Simulation summary

## zinc selenide, Ge incorporated on the Se sublattice
HSE06 results
nearest-neighbour Ge–Se distance, charge state +4: 2.56 Å
off-center displacement of Ge (charge state +4): 1.99 Å